DFT results

Calculations on an O atom (bonded to 2 Ga and 1 Zn; 2.92 Å from the defect) at an O vacancy holding one H (charge -1; as H on metal; the missing O was bonded to 1 Ga and 2 Zn; nearest metals Ga at 1.8 Å, Zn at 2.0 Å, Zn at 2.7 Å, Ga at 3.0 Å and Ga at 3.3 Å) in amorphous InGaZnO4 (cooled at 3 K/ps) with r2SCAN meta-GGA (remark: not checked against measurements; a learned potential made the glass; metals trap two of the electrons, and in HSE06 such forms are almost never as stable as charge +1; includes a lasting rearrangement of the glass; without the cell's charged background, about 0.2 eV higher per unit of positive charge; with the core hole its sign may differ) yield an initial-state contribution to the O 1s binding energy shift from the average over O atoms in the defect-free film of -0.07 eV and an O 1s binding energy shift without final-state effects, relative to the same atom in the absence of the defect of -0.46 eV.